Simulation summary

mBJ run on YAgS2 (C2) finished: directional harmonic mean hole mass ⟨1/mh*⟩⁻¹ = 0.740 mₑ
SCAN run on Al5AsP4 (I-4m2) finished: directional harmonic mean hole mass ⟨1/mh*⟩⁻¹ = 0.378 mₑ
DFT-PBEsol run on AgCaSSe2Y (Cmcm) finished: directional harmonic mean hole mass ⟨1/mh*⟩⁻¹ = 0.586 mₑ, Hill-averaged shear modulus GH = 25.17 GPa, VRH Young's modulus = 65.97 GPa, νH = 0.310, longitudinal wave velocity of the polycrystalline aggregate = 4.166 km/s
WC run on Cl4F4KRb3 (Amm2) (remark: doubtful) finished: directional harmonic mean hole mass ⟨1/mh*⟩⁻¹ = 3.484 mₑ
EV93 run on Ca2OsO6 (P-3) (remark: doubtful) finished: directional harmonic mean hole mass ⟨1/mh*⟩⁻¹ = 2.587 mₑ
revTPSS run on CuNaS (P-6m2) (remark: doubtful: the gap is so narrow that the bands may be inverted) finished: directional harmonic mean hole mass ⟨1/mh*⟩⁻¹ = 0.426 mₑ
DFT (r2SCAN) run on I3PZn3 (Pm) finished: directional harmonic mean hole mass ⟨1/mh*⟩⁻¹ = 0.896 mₑ
rMS-RPBEl run on Bi2BrO4Sc (P4/mmm) finished: directional harmonic mean hole mass ⟨1/mh*⟩⁻¹ = 0.864 mₑ
DFT-PBEsol run on GaInN5ScY2 (Cm) finished: directional harmonic mean hole mass ⟨1/mh*⟩⁻¹ = 3.554 mₑ, Hill-averaged shear modulus GH = 35.55 GPa, VRH Young's modulus = 97.87 GPa, νH = 0.377, longitudinal wave velocity of the polycrystalline aggregate = 5.870 km/s
r2SCAN+D3(BJ) run on Br3ClP4Se4 (Cm) finished: directional harmonic mean hole mass ⟨1/mh*⟩⁻¹ = 1.213 mₑ
DFT (LDA) run on AlIn5P6 (P3m1) finished: directional harmonic mean hole mass ⟨1/mh*⟩⁻¹ = 0.199 mₑ
DFT (r2SCAN) run on ClLi2RbSe (I4mm) finished: directional harmonic mean hole mass ⟨1/mh*⟩⁻¹ = 1.750 mₑ
DFT (r2SCAN) run on AlSc3O6 (R3) (remark: doubtful) finished: directional harmonic mean hole mass ⟨1/mh*⟩⁻¹ = 1.425 mₑ
DFT-PBEsol run on Al2As4BeSi (I-42m) finished: directional harmonic mean hole mass ⟨1/mh*⟩⁻¹ = 0.235 mₑ, Hill-averaged shear modulus GH = 46.65 GPa, VRH Young's modulus = 116.2 GPa, elastic constant C11 = 117.4 GPa, elastic constant C12 = 53.34 GPa
DFT (LDA) run on Bi2K2MgSr (P-4m2) (remark: doubtful) finished: directional harmonic mean hole mass ⟨1/mh*⟩⁻¹ = 1.613 mₑ
AM05 run on AlO6Sn2Ta (R-3) finished: directional harmonic mean hole mass ⟨1/mh*⟩⁻¹ = 0.431 mₑ
HISS run on ZnGe4O9 (C2) (remark: doubtful) finished: directional harmonic mean hole mass ⟨1/mh*⟩⁻¹ = 2.980 mₑ
DFT-PBEsol run on Bi3S12Sb3Sc2 (R3) finished: directional harmonic mean hole mass ⟨1/mh*⟩⁻¹ = 1.002 mₑ, highest phonon frequency at q = 0 for the cell used in the calculation = 340.5 cm^-1, formation energy referenced to the R-3 phases of ScBi3S6 and ScSb3S6 = 0.870 meV atom⁻¹
DFT (LDA) run on K3TlF4 (Pm-3m) finished: directional harmonic mean hole mass ⟨1/mh*⟩⁻¹ = 0.507 mₑ
DFT (r2SCAN) run on Sr2CdPbTe4 (P2/m) (remark: doubtful) finished: directional harmonic mean hole mass ⟨1/mh*⟩⁻¹ = 0.824 mₑ
DFT (r2SCAN) run on AgSeTeY (R-3m) finished: directional harmonic mean hole mass ⟨1/mh*⟩⁻¹ = 0.775 mₑ
DFT-PBEsol run on Ga2MgO4 (Cmcm) (remark: doubtful) finished: directional harmonic mean hole mass ⟨1/mh*⟩⁻¹ = 1.614 mₑ
WC run on Al3AsP2 (I-4m2) finished: directional harmonic mean hole mass ⟨1/mh*⟩⁻¹ = 0.305 mₑ
DFT (LDA) run on RbFeF6 (R-3m) (remark: doubtful) finished: directional harmonic mean hole mass ⟨1/mh*⟩⁻¹ = 5.394 mₑ